Computed values

MoCuCsS4 (No. 216) by PET-OMat-S (machine-learned potential) => cell volume per atom 38.6 Å³ per atom